* SnGa2ZnAs4 [I-42m, no. 121]: r2SCAN+rVV10 formation energy -0.34 eV per atom
* Sr4Re6O19 [I23]: DFT (r2SCAN) formation energy -2.22 eV per atom